Calculated properties

When the reaction RuO(Cp)* → RuO* + (Cp)* on Ru(10-15) is calculated with RPBE//rev-vdW-DF2 (remark: this method puts whole depositions too far uphill), the surface reaction energy ΔE, each adsorbate in its own cell is -0.34 eV.

When MoO2(acac)* → MoO2* + acac* on Mo(321) (acac: acetylacetonate) is calculated with rev-vdW-DF2 (remark: this method puts whole depositions too far uphill), the surface reaction energy ΔE, each adsorbate in its own cell is -0.82 eV.